First-principles data

ZnHgCdS3 (P3m1) | PET-OMat-S (machine-learned potential) | volume: 24.4 Å³/atom
CdLiB2 (P-6m2), (3+3) SL | DFT (PBE) (remark: doubtful: it includes the strain energy of another functional's geometry) | formation energy: 0.23 eV/atom